{"compound": "B1-phase GaN with Sc occupying 41.7% of cation sites", "system": "zero stress, one Ga28Sc20N48 special quasirandom structure (SQS)", "method": "HSE06 on r²SCAN+rVV10 geometries", "remark": "the same calculation in r2SCAN+rVV10 missed its lab check", "E − Ewz [meV per formula unit]": 270.5}
{"compound": "Ga-substituted AlN in the layered hexagonal phase, kept flat, with Ga at 66.7% cation-site occupancy", "system": "zero stress, one Ga32Al16N48 special quasirandom structure (SQS)", "method": "HSE06 on r²SCAN+rVV10 geometries", "remark": "not checked against measurements", "E − Ewz [meV per formula unit]": 433.7}
{"compound": "zinc blende AlN in which O replaces 12.5% of the anions and 4.17% of the cation sites are vacant for charge compensation", "system": "no applied stress or strain, modeled with an Al46N42O6 cell", "method": "r2SCAN", "remark": "not checked against measurements", "E − Ewz [meV per formula unit]": 51.5}
{"compound": "layered hexagonal (held flat) GaN with B on 25% of the cation sites", "system": "stress-free, one quasi-random Ga36B12N48 cell", "method": "r²SCAN+rVV10", "remark": "not checked against measurements", "E − Ewz [meV per formula unit]": 344.6}
{"compound": "layered hexagonal (held flat) AlN with compensating vacancies on 4.17% of the cation sites and compensating vacancies on 4.17% of the N sites", "system": "stress-free, Al46N46 cell", "method": "r2SCAN", "remark": "not checked against measurements", "E − Ewz [meV per formula unit]": 146.5}
{"compound": "sphalerite-type AlN with Ca and Ge occupying 12.5% and 12.5% of the cation sublattice, respectively", "system": "zero stress, one Al36Ca6Ge6N48 special quasirandom structure (SQS)", "method": "r²SCAN+rVV10", "remark": "not checked against measurements", "E − Ewz [meV per formula unit]": 31.4}
{"compound": "Al0.75Sc0.25N in the zinc blende structure with beryllium occupying 6.25% of the cation sites and compensating vacancies at 2.08% of the nitrogen sites", "system": "zero stress, one Al33Sc12Be3N47 special quasirandom structure (SQS)", "method": "LDA", "remark": "not checked against measurements", "E − Ewz [meV per formula unit]": 88.6}
{"compound": "zinc blende AlN with Dy on 8.33% of the cation sites", "system": "stress-free, one quasi-random Al44Dy4N48 cell", "method": "PBEsol", "remark": "not checked against measurements", "E − Ewz [meV per formula unit]": 54.3}